With DFT-LDA, we obtain for a (001) film of Ta3Mo (about 11 Å thick ({332} on the underlying cubic axes), with Hf for the outermost Ta) a theoretical band gap of 0.00 eV.

Calculations on a (010)-oriented AgCd2GaSe4 surface [#8] (8.4 Å thick film) with r2SCAN meta-GGA yield an electron affinity (EA) of 4.20 eV.

With PET-OMat-S (machine-learned potential), we obtain for a (110)-oriented Fe5Pt4Pd surface [#123] (7.6 Å thick film) a surface energy of 2.12 J/m^2.

With LAK, we obtain for a (010)-oriented In3AlN3P surface [#8] (10.7 Å thick film) (remark: doubtful: it includes the strain energy of another functional's geometry) a surface energy of 1.15 J/m^2.

Calculations on a (100)-oriented KAg2PSe4 surface [#121] (6.8 Å thick film) with DFT (PBEsol) yield an electron affinity (EA) of 3.46 eV.

Calculations on a (100)-oriented Cs2HgClBr3 surface [#71] (10.9 Å thick film) with BEEF-vdW yield a valence band maximum below the vacuum level of 5.54 eV.

Calculations on a neutral Vac_{Hf} center in MgSc2Hf [#166] (36-atom supercell, elemental reference states) with HSE06 hybrid DFT (remark: doubtful: it includes the strain energy of another functional's geometry) yield an E_f of 2.19 eV.

With DFT-LDA, we obtain for a (110)-oriented Zr4ZnIn surface [#12] (14.5 Å thick film) (remark: doubtful: it includes the strain energy of another functional's geometry) a surface energy of 1.84 J/m^2.

With HSE06 hybrid DFT, we obtain for a neutral Te_{Y} center in Y3In3ZrTe8 [#166] (30-atom supercell, elemental reference states) (remark: doubtful: it includes the strain energy of another functional's geometry) an E_f of 5.12 eV.

With r2SCAN meta-GGA, we obtain for a Ge_{Al} center (next to 8 Al, 2 Nb and 2 Ta) in TaNbMoAl9 [#42] (1/27 substitution) a DOS near EF (about ±0.4 eV) of 0.350 states/eV per atom.

Calculations on ScCuSe2 [#12] with PET-OMAD-S (machine-learned potential) yield an atomic volume of 20.0 Å^3/atom.

With rVV10, we obtain for a Ge_{Hg} center in montroydite (HgO) [#62] (1/16 substitution) a ΔE_sub of -1.85 eV.